Mn in place of Si at the CoSi(001) (B20) / TiN(111) (Ti-terminated) coincidence interface (one solute atom per 1.15 nm², matched at 6:15 surface cells, rotated by 0°, TiN strained by 1.5% and -2.4%) was studied in DFT-PBEsol (remark: the same calculation in r2SCAN missed its lab check; an idealized interface, with no sites tried inside the TiN; the interface was relaxed in a higher electronic state; the conductor would break within itself first), where its Rice-Wang embrittlement energy per solute atom, signed negative for embrittlers and positive for cohesion enhancers, solute ending up on the CoSi fracture surface equals 0.28 eV.
P on an Al site at the Al-terminated θ-CuAl$_2$(001)/Ta-terminated WC-type TaN(0001) coincidence interface (one solute atom per 1.08 nm², matched at 3:15 surface cells, rotated by 15°, TaN strained by 0.1% and -3.7%) was studied in DFT-r2SCAN (remark: this method missed its lab check; an idealized interface, with no sites tried inside the TaN; may depend strongly on the coverage; the host has moments that may be an artifact; the conductor would break within itself first; the fracture surfaces are metastable), where its Rice-Wang embrittlement energy per solute atom, signed negative for embrittlers and positive for cohesion enhancers, solute ending up on the TaN fracture surface equals -2.11 eV and its ΔW$_{sep}$/A, solute on the TaN fracture surface equals -0.31 J/m².
Ta at the Ir(111)‖3C-SiC(111) coincidence interface, SiC being Si-terminated (one solute atom per 0.77 nm², matched at 4:3 surface cells, rotated by 30°, SiC strained by 1.9% and 1.9%) was studied in DFT-r2SCAN (remark: this method missed its lab check; an idealized interface, with no sites tried inside the SiC; the conductor would break within itself first; includes a transfer of charge that parted faces wouldn't have), where its Rice-Wang embrittlement energy per solute atom, signed negative for embrittlers and positive for cohesion enhancers, solute ending up on the SiC fracture surface equals 4.00 eV and its ΔW$_{sep}$/A, solute on the SiC fracture surface equals 0.83 J/m².
Within DFT-r2SCAN, W at the Ir/TaN coincidence phase boundary, (111) plane of Ir against the N-terminated (0001) plane of WC-type TaN (one solute atom per 1.02 nm², matched at 16:13 surface cells, rotated by 13.9°, TaN strained by 2.7% and 2.7%) (remark: this method missed its lab check; an idealized interface, with no sites tried inside the TaN; the fracture surfaces are metastable) is found to have a free-surface minus interface segregation energy per solute atom (Rice-Wang, negative = embrittling), with the solute on the Ir fracture surface of -0.03 eV and a ΔW$_{sep}$ (solute on the Ir fracture surface) of 0.00 J/m².
Al substituting for Ni at the coincidence interface of Pnma NiSi(010) with two sheets of graphene (one solute atom per 1.13 nm², matched at 4:21 surface cells, rotated by 12.6°, graphene strained by 2.4% and 1%) was studied in rev-vdW-DF2 (remark: the same calculation in r2SCAN missed its lab check; an idealized interface, with no sites tried inside the graphene), where its Rice-Wang embrittlement energy per solute atom, signed negative for embrittlers and positive for cohesion enhancers, solute ending up on the NiSi fracture surface equals -0.07 eV.
C substituting for Si at the coincidence interface of C54 TiSi2(001) with Ru(0001) (one solute atom per 0.79 nm², matched at 1:3 surface cells, rotated by 29.9°, Ru strained by 2% and 1.4%, with a the shortest axis and c the longest) was studied in DFT-PBEsol (remark: the same calculation in r2SCAN missed its lab check; an idealized interface, with no sites tried inside the Ru; may depend strongly on the coverage; the conductor would break within itself first), where its Rice-Wang embrittlement energy per solute atom, signed negative for embrittlers and positive for cohesion enhancers, solute ending up on the TiSi$_2$ fracture surface equals -1.52 eV.
S substituting for Mo at the coincidence interface of tetragonal MoSi2(110) with N-terminated WC-type TaN(0001) (one solute atom per 0.71 nm², matched at 4:9 surface cells, rotated by 0.1°, TaN strained by 2.8% and 2.5%) was studied in DFT-r2SCAN (remark: this method missed its lab check; an idealized interface, with no sites tried inside the TaN; the fracture surfaces are metastable; the host has moments that may be an artifact), where its Rice-Wang embrittlement energy per solute atom, signed negative for embrittlers and positive for cohesion enhancers, solute ending up on the TaN fracture surface equals -3.25 eV and its ΔW$_{sep}$/A, solute on the TaN fracture surface equals -0.74 J/m².
Be at the Σ3 symmetric tilt boundary with (111) boundary plane and [1$\bar{1}$0] tilt axis in fcc Cu (one solute atom per 0.66 nm²) was studied in DFT-PBEsol (remark: only its sign in r2SCAN was checked against measurements), where its Rice-Wang strengthening energy per solute atom (positive = strengthening, negative = embrittling), solute in its most stable site on either fracture surface equals 0.01 eV.
CoSi$_2$(111) (Si-terminated)/Ru(0001) CSL interface with Cu in place of Co (one solute atom per 0.86 nm², matched at 7:13 surface cells, rotated by 5.2°, Ru strained by 2% and 2%) was studied in RPBE (remark: the same calculation in r2SCAN missed its lab check; an idealized interface, with no sites tried inside the Ru; the conductor would break within itself first), where its free-surface minus interface segregation energy per solute atom (Rice-Wang, negative = embrittling), with the solute on the Ru fracture surface equals 0.96 eV.
Within RPBE, the Σ3 (111)[1$\bar{1}$0] symmetric tilt CSL boundary in CsCl-type IrAl with Al substituted by Mo (one solute atom per 0.62 nm²) (remark: not checked against measurements; the fracture surfaces are metastable) is found to have a Rice-Wang change in work of separation per solute atom, solute left in its as-cleaved position (negative if embrittling) of 1.36 eV.
In located at the Σ5 (001) twist grain boundary of fcc Rh (one solute atom per 0.72 nm²) was studied in DFT-PBEsol (remark: only its sign in r2SCAN was checked against measurements), where its Rice-Wang strengthening energy per solute atom (positive = strengthening, negative = embrittling), solute in its most stable site on either fracture surface equals -0.86 eV.
Within DFT-r2SCAN, Ru substituting for Sc at the coincidence interface of Al3Sc(111) with O-terminated α-quartz SiO2(0001) (one solute atom per 0.87 nm², matched at 3:4 surface cells, rotated by 30°, SiO2 strained by 1.7% and 1.7%) (remark: this method missed its lab check; an idealized interface, with no sites tried inside the SiO2; the partner has distorted; a lower structure may exist; the conductor would break within itself first; the fracture surfaces are metastable; the bare oxygen-rich face may have a lower form) is found to have a Rice-Wang embrittlement energy per solute atom, signed negative for embrittlers and positive for cohesion enhancers, solute ending up on the Al$_3$Sc fracture surface of -0.47 eV and a ΔW$_{sep}$/A, solute on the Al$_3$Sc fracture surface of -0.09 J/m².